DFT results

hybrid DFT (HSE06) gives Sb_V in A15 V₃Ir in Pm3̄n (substitution level 1/24) a near-Fermi-level density of states (DOS, window half-width ≈ 0.4 eV) of 0.452 states/eV per atom.

OFR2 predicts that Sc2CrC2 in C2/m has a near-Fermi-level density of states (DOS, window half-width ≈ 0.4 eV) of 0.595 states/eV per atom.

hybrid DFT (HSE06) predicts that Pt₃Cu₂Al₁₀ in I4/mmm has a near-Fermi-level density of states (DOS, window half-width ≈ 0.4 eV) of 0.310 states/eV per atom.

DFT-PBEsol predicts that Ag substituting for Pd in Nb2Pd in P4/nmm (1 in 8) has a near-Fermi-level density of states (DOS, window half-width ≈ 0.4 eV) of 0.829 states/eV per atom.

DFT (LDA) gives Se_Te in CdI2-type palladium ditelluride (substitution level 1/36) a near-Fermi-level density of states (DOS, window half-width ≈ 0.4 eV) of 0.498 states/eV per atom.

optB88-vdW gives neutral V_Sn (next to 2 Ge and 2 Si) in SnGe₆Si in Cm (periodic cell with 32 atoms) a near-Fermi-level density of states (DOS, window half-width ≈ 0.4 eV) of 0.161 states/eV per atom.

DFT-PBEsol predicts that a neutral Pd-on-Ir antisite in IrPt4Pd3 in C2/m (32-atom cell) has a near-Fermi-level density of states (DOS, window half-width ≈ 0.4 eV) of 1.486 states/eV per atom.

DFT (r2SCAN) predicts that Ir3Rh15Al16Ga2 in P1 (middle pair) has a near-Fermi-level density of states (DOS, window half-width ≈ 0.4 eV) of 0.331 states/eV per atom and a pair binding energy (negative = bound) of -0.038 eV.